Within r2SCAN on HSE06 geometries, a sulfur-for-nitrogen substitution next to a nitrogen-site vacancy (S_{N}–V_{N}) in wurtzite AlN (#186) (charge +1, spin 1/2, about C1 symmetry, nucleus: N with 4 Al at 1.87 to 1.89 Å, 3.27 Å from the atom with the most spin, mean of 2 alike) (remark: in a test radical the isotropic part was over 25% off the all-electron value) is found to have an isotropic ¹⁴N hfcc of 17.2 MHz and a ¹⁴N anisotropic hyperfine constant b (A∥ = a + 2b) of 2.25 MHz.
Within PBEsol on HSE06 geometries, an aluminum-for-boron substitution next to a nitrogen antisite on the boron site (Al_{B}–N_{B}) in hexagonal BN (at the measured lattice, charge +1, spin 1/2, about C1 symmetry, nucleus: N with 1 N at 1.34 Å, 1 B at 1.46 Å and 1 Al at 1.80 Å, 1.34 Å from the atom with the most spin) is found to have an isotropic ¹⁴N hfcc of 2.25 MHz, a ¹⁴N anisotropic hyperfine constant b (A∥ = a + 2b) of 7.30 MHz, an e²Qq/h (¹⁴N) of 5.11 MHz and a spin density integrated over the atom's Voronoi cell of 0.142 electrons.
Interstitial Au in wurtzite GaN (P63mc) (charge +2, spin 1/2, about Cs symmetry, nucleus: N with 2 Ga at 1.89 Å and 1 Au at 1.90 Å, with the most spin) was studied in PBEsol on HSE06 geometries, where its isotropic ¹⁴N hfcc equals 18.7 MHz, its ¹⁴N anisotropic hyperfine constant b (A∥ = a + 2b) equals 28.9 MHz, its e²Qq/h (¹⁴N) equals 2.59 MHz and its spin density integrated over the atom's Voronoi cell equals 0.598 electrons.